DFT results

LaAu4AgGa2 (R-3m) by DFT (PBEsol) → elastic constant C33 121.7 GPa, elastic constant C44 30.08 GPa, Poisson's ratio (Hill average) 0.388, longitudinal speed of sound in a polycrystal 3.329 km/s, transverse speed of sound in a polycrystal 1.427 km/s, elastic Debye temperature 178.6 K
LaPt4Au8 (I4/mmm) by HSE06 hybrid DFT → elastic constant C33 176.9 GPa, elastic constant C44 46.38 GPa, Poisson's ratio (Hill average) 0.373
Al2B6N5P3 (P3m1) by DFT (PBEsol) → elastic constant C33 580.5 GPa, elastic constant C44 113.8 GPa, Poisson's ratio (Hill average) 0.233
Ti2RuSi2 (P4/mbm, No. 127) by DFT (PBEsol) → elastic constant C33 228.5 GPa, elastic constant C44 124.6 GPa, Poisson's ratio (Hill average) 0.258, longitudinal speed of sound in a polycrystal 7.478 km/s, transverse speed of sound in a polycrystal 4.271 km/s, elastic Debye temperature 582.3 K
CsRbH2Cl4 (I422, No. 97) by DFT (PBEsol) → elastic constant C33 19.03 GPa, elastic constant C44 5.41 GPa, Poisson's ratio (Hill average) 0.306, longitudinal speed of sound in a polycrystal 2.784 km/s, transverse speed of sound in a polycrystal 1.471 km/s, elastic Debye temperature 162.0 K
SrCa2Zn2Si2 (R-3m, No. 166) by DFT (PBEsol) → elastic constant C33 51.57 GPa, elastic constant C44 13.90 GPa, Poisson's ratio (Hill average) 0.226, longitudinal speed of sound in a polycrystal 4.778 km/s, transverse speed of sound in a polycrystal 2.843 km/s, elastic Debye temperature 318.3 K
NiAs-type NiTe (P63/mmc) by r2SCAN meta-GGA → elastic constant C33 152.4 GPa, elastic constant C44 24.55 GPa, Poisson's ratio (Hill average) 0.363, longitudinal speed of sound in a polycrystal 4.193 km/s, transverse speed of sound in a polycrystal 1.943 km/s, elastic Debye temperature 247.4 K
ZrNbCN (P3m1, No. 156) by DFT (PBEsol) → elastic constant C33 552.9 GPa, elastic constant C44 132.9 GPa, Poisson's ratio (Hill average) 0.262
PtCuAl3 (P3m1, No. 156) by DFT (PBEsol) → elastic constant C33 310.7 GPa, elastic constant C44 73.00 GPa, Poisson's ratio (Hill average) 0.266, longitudinal speed of sound in a polycrystal 5.653 km/s, transverse speed of sound in a polycrystal 3.191 km/s, elastic Debye temperature 425.2 K
NbMo4 (I4/m) by DFT (PBEsol) → elastic constant C33 470.3 GPa, elastic constant C44 96.90 GPa, Poisson's ratio (Hill average) 0.305, longitudinal speed of sound in a polycrystal 6.431 km/s, transverse speed of sound in a polycrystal 3.405 km/s, elastic Debye temperature 452.5 K; vs experimental value: Nb0.2Mo0.8 (alloy, bcc, Im-3m): Debye temperature = 461 K (calorimetric)
Hf2Al (P63/mmc, No. 194) by HSE06 hybrid DFT → elastic constant C33 225.9 GPa, elastic constant C44 75.66 GPa, highest zone-centre vibration of the computed cell 305.9 cm⁻¹, Poisson's ratio (Hill average) 0.259, longitudinal speed of sound in a polycrystal 4.415 km/s, transverse speed of sound in a polycrystal 2.519 km/s
BaCo2B2 (I4/mmm) by DFT (PBEsol) → elastic constant C33 152.8 GPa, elastic constant C44 35.44 GPa, Poisson's ratio (Hill average) 0.261, longitudinal speed of sound in a polycrystal 5.436 km/s, transverse speed of sound in a polycrystal 3.092 km/s, elastic Debye temperature 419.5 K
LaRhPdSi2 (I-4m2, No. 119) by DFT (PBEsol) → elastic constant C33 212.1 GPa, elastic constant C44 89.38 GPa, Poisson's ratio (Hill average) 0.316, longitudinal speed of sound in a polycrystal 5.202 km/s, transverse speed of sound in a polycrystal 2.700 km/s, elastic Debye temperature 347.5 K
Ti2PdN (P63/mmc, No. 194) by DFT (PBEsol) → elastic constant C33 385.2 GPa, elastic constant C44 53.36 GPa, Poisson's ratio (Hill average) 0.336, longitudinal speed of sound in a polycrystal 6.494 km/s, transverse speed of sound in a polycrystal 3.225 km/s, elastic Debye temperature 465.7 K
Pt2Ag3 (R-3m, No. 166) by DFT (PBEsol) → elastic constant C33 267.8 GPa, elastic constant C44 35.50 GPa, Poisson's ratio (Hill average) 0.355, longitudinal speed of sound in a polycrystal 4.152 km/s, transverse speed of sound in a polycrystal 1.969 km/s, elastic Debye temperature 263.0 K
MgCu2Zn4 (R-3m, No. 166) by DFT (PBEsol) → elastic constant C33 105.0 GPa, elastic constant C44 21.12 GPa, Poisson's ratio (Hill average) 0.360, longitudinal speed of sound in a polycrystal 4.027 km/s, transverse speed of sound in a polycrystal 1.882 km/s, elastic Debye temperature 263.7 K
Sr4Ca3 (I4/mmm) by DFT (PBEsol) → elastic constant C33 17.01 GPa, elastic constant C44 16.10 GPa, Poisson's ratio (Hill average) 0.303
MgZrSn (P4/nmm, No. 129) by DFT (PBEsol) → elastic constant C33 167.2 GPa, elastic constant C44 23.23 GPa, Poisson's ratio (Hill average) 0.313
TiTa2Ru4Al (R-3m, No. 166) by DFT (PBEsol) → elastic constant C33 412.9 GPa, elastic constant C44 123.7 GPa, Poisson's ratio (Hill average) 0.295, longitudinal speed of sound in a polycrystal 5.921 km/s, transverse speed of sound in a polycrystal 3.192 km/s, elastic Debye temperature 434.4 K
Ta3Mo4 (I4/mmm, No. 139) by DFT (PBEsol) → elastic constant C33 434.0 GPa, elastic constant C44 84.52 GPa, Poisson's ratio (Hill average) 0.322, longitudinal speed of sound in a polycrystal 5.391 km/s, transverse speed of sound in a polycrystal 2.765 km/s, elastic Debye temperature 364.9 K
CsSrSb (P4/nmm, No. 129) by HSE06 hybrid DFT → elastic constant C33 25.38 GPa, elastic constant C44 4.51 GPa, Poisson's ratio (Hill average) 0.294, longitudinal speed of sound in a polycrystal 2.571 km/s, transverse speed of sound in a polycrystal 1.389 km/s, elastic Debye temperature 126.6 K
ZrRhAs (P-62m, No. 189) by DFT (PBEsol) → elastic constant C33 277.9 GPa, elastic constant C44 97.77 GPa, Poisson's ratio (Hill average) 0.316, longitudinal speed of sound in a polycrystal 5.699 km/s, transverse speed of sound in a polycrystal 2.955 km/s, elastic Debye temperature 389.1 K
ZrSn2S6 (P-31m) by rVV10 → elastic constant C33 33.15 GPa, elastic constant C44 7.90 GPa, Poisson's ratio (Hill average) 0.284
Sc5PdGa4 (P4/mmm) by DFT (PBEsol) → elastic constant C33 112.4 GPa, elastic constant C44 67.56 GPa, Poisson's ratio (Hill average) 0.310, longitudinal speed of sound in a polycrystal 5.053 km/s, transverse speed of sound in a polycrystal 2.651 km/s, elastic Debye temperature 336.6 K